{"formula": "Nb3B2(100) slab", "sg": "P4/mbm", "case": "Nb-terminated, with B beneath", "xc": "r²SCAN", "surface energy σ [J/m^2]": 3.30}
{"formula": "Sc4PdAgZn2", "sg": "R-3m", "case": "(10-11) surface, ending in half a plane of Ag over Sc", "xc": "r²SCAN", "surface energy σ [J/m^2]": 1.53}
{"formula": "Sr3LaRhO6(10-11) slab", "sg": "R-3c", "case": "terminated by a half layer of Rh, with O beneath", "xc": "r²SCAN", "surface energy σ [J/m^2]": 1.33}
{"formula": "clinoenstatite (MgSiO3)", "sg": "P21/c", "case": "(110) face, terminated by 2 O, with 2 Mg beneath", "xc": "r²SCAN", "surface energy σ [J/m^2]": 1.12}
{"formula": "Ba2NdRuO6(001) slab", "sg": "C2/m", "case": "terminated by a half layer of Nd, with O beneath", "xc": "r²SCAN", "surface energy σ [J/m^2]": 1.38}
{"formula": "La3SbN2(001) slab", "sg": "Pmmn", "case": "Sb-terminated, with 2 La beneath", "xc": "r²SCAN", "surface energy σ [J/m^2]": 0.73}
{"formula": "Ba3Sc(CO3)F7(010) slab", "sg": "Cmcm", "case": "terminated by a half layer of F, with C beneath", "xc": "r²SCAN", "surface energy σ [J/m^2]": 0.78}
{"formula": "K2NaCo(CN)6(010) slab", "sg": "P21/c", "case": "N-terminated, with CN and C beneath", "xc": "r²SCAN", "surface energy σ [J/m^2]": 0.28}
{"formula": "Ti3Cu4", "sg": "I4/mmm", "case": "(101) surface, ending in half a plane of Ti over Cu and Ti", "xc": "r²SCAN", "surface energy σ [J/m^2]": 2.31}
{"formula": "YAgSb2(102) slab", "sg": "P4/nmm", "case": "AgSb-terminated, with Y beneath", "xc": "r²SCAN", "surface energy σ [J/m^2]": 0.70}
{"formula": "YZnGe", "sg": "P63/mmc", "case": "(10-10) surface, ending in half a plane of Y over ZnGe", "xc": "r²SCAN", "surface energy σ [J/m^2]": 1.57}
{"formula": "double perovskite La2ZnIrO6(11-3) slab", "case": "O-terminated, with 3 O beneath", "xc": "r²SCAN", "surface energy σ [J/m^2]": 1.27}
{"formula": "La3MgBi5(10-10) slab", "sg": "P63/mcm", "case": "La-terminated, with Bi beneath", "xc": "r2SCAN+rVV10", "surface energy σ [J/m^2]": 0.64}
{"formula": "Sr4Mn3O10(100) slab", "sg": "Cmce", "case": "terminated by a half layer of O, with 2 O and Sr4Mn3O4 beneath", "xc": "r2SCAN+U", "surface energy σ [J/m^2]": 1.19}
{"formula": "Sr5Sn3", "sg": "I4/mcm", "case": "(112) surface, ending in half a plane of Sr over Sr", "xc": "r²SCAN", "surface energy σ [J/m^2]": 0.58}
{"formula": "Al2GeO4F2", "sg": "Pnma", "case": "(110) surface, ending in half a plane of O over Al, O, O, GeF2, AlO, AlO, GeF2, O, O, Al and 2 O", "xc": "r²SCAN", "surface energy σ [J/m^2]": 1.29}
{"formula": "Ba2SbTeSe5", "sg": "Cmc21", "case": "(010) surface, ending in Se over Te and Se", "xc": "r2SCAN+rVV10", "surface energy σ [J/m^2]": 0.37}
{"formula": "U2Co2In", "sg": "P4/mbm", "case": "(201) surface, ending in Co over U", "xc": "r²SCAN", "surface energy σ [J/m^2]": 1.18}
{"formula": "La3AsO3", "sg": "C2/m", "case": "(10-2) surface, ending in LaO3 over La", "xc": "r²SCAN", "surface energy σ [J/m^2]": 0.81}
{"formula": "olivine-type Ca2SnS4(100) slab", "case": "Ca-terminated, with 2 S beneath", "xc": "r2SCAN+rVV10", "surface energy σ [J/m^2]": 0.66}
{"formula": "Mg(VO)2(PO4)2", "sg": "P21/c", "case": "(010) surface, ending in half a plane of O over V", "xc": "r2SCAN+U", "surface energy σ [J/m^2]": 0.72}
{"formula": "CdZn3Te4(210) slab", "sg": "P-43m", "case": "terminated by a half layer of CdZn, with Te beneath", "xc": "r2SCAN+rVV10", "surface energy σ [J/m^2]": 0.65}
{"formula": "K3O(NO2)", "sg": "I4cm", "case": "(100) face, K-terminated, with O beneath", "xc": "r²SCAN", "surface energy σ [J/m^2]": 0.30}
{"formula": "DyCrB4(010) slab", "sg": "Pbam", "case": "terminated by 2 B, with Dy beneath", "xc": "r²SCAN", "surface energy σ [J/m^2]": 3.08}
{"formula": "Ba3V4O13(20-1) slab", "sg": "C2/c", "case": "O-terminated, with O and VO3 beneath", "xc": "r²SCAN", "surface energy σ [J/m^2]": 0.46}
{"formula": "SiTe2(110) slab", "sg": "I-42d", "case": "SiTe2-terminated, with SiTe2 beneath", "xc": "r2SCAN+rVV10", "surface energy σ [J/m^2]": 0.54}
{"formula": "Y2Be2GeO7(101) slab", "sg": "P-421m", "case": "terminated by BeO (out of BeO2), with O (out of BeO2) and YO beneath", "xc": "r²SCAN", "surface energy σ [J/m^2]": 1.78}
{"formula": "Ti2Rh6B(110) slab", "sg": "Fm-3m", "case": "terminated by 2 Rh, with Ti2Rh2B beneath", "xc": "r²SCAN", "surface energy σ [J/m^2]": 2.61}
{"formula": "CuGaSeS(010) slab", "sg": "Cc", "case": "Cu-terminated, with GaSeS beneath", "xc": "r²SCAN", "surface energy σ [J/m^2]": 0.49}
{"formula": "BiO2(110) slab", "sg": "C2/c", "case": "terminated by a half layer of Bi, with O beneath", "xc": "r²SCAN", "surface energy σ [J/m^2]": 0.65}
{"formula": "Ca2RuO4", "sg": "P21/c", "case": "(11-1) surface, ending in O over Ca", "xc": "r²SCAN", "surface energy σ [J/m^2]": 1.28}
{"formula": "BaMg2Pt(010) slab", "sg": "Cmcm", "case": "Ba-terminated, with 2 Mg beneath", "xc": "r²SCAN", "surface energy σ [J/m^2]": 0.53}